Simulation summary

At the MACE-MPA-0 (machine-learned potential) level, HfTiCu (space group P4/nmm) shows a ΔE_f of -0.12 eV/atom. At the DFT (r2SCAN) level, aluminium niobate (space group P2/c, no. 13) shows a ΔE_f of -3.14 eV/atom. According to DFT (r2SCAN), LaAcK₂O₄ (space group P2/m, no. 10) has a ΔE_f of -2.82 eV/atom. According to rev-vdW-DF2, K₄H₄TeS₃ (space group P1, no. 1) (remark: doubtful: it includes the strain energy of another functional's geometry) has a ΔE_f of -0.65 eV/atom. At the hybrid DFT (HSE06) level, In₃AsO₄ (space group P6₃, no. 173) shows a ΔE_f of -1.04 eV/atom. At the r2SCAN+D3(BJ) level, Ga₂In₂ScN₅ (space group R3m, no. 160) shows a ΔE_f of -0.63 eV/atom. According to hybrid DFT (HSE06), Pb₂K₂O₃ (space group I2₁3, no. 199) has a ΔE_f of -1.23 eV/atom. According to SevenNet-0 (machine-learned potential), MnSrGe (space group P4/nmm, no. 129) has a ΔE_f of -0.33 eV/atom. According to DFT (r2SCAN), SrSn3S4 (space group R-3m) has a ΔE_f of -0.90 eV/atom. According to TPSS, Al₄Si (space group I4/m, no. 87) has a ΔE_f of 0.07 eV/atom. At the revTPSS level, Sr₂Ba₄Te₃S₃ (space group Cm, no. 8) (remark: doubtful: it includes the strain energy of another functional's geometry) shows a ΔE_f of -2.00 eV/atom. At the optB88-vdW level, Sc₂CuLiS₄ (space group I4̄2m, no. 121) shows a ΔE_f of -1.60 eV/atom.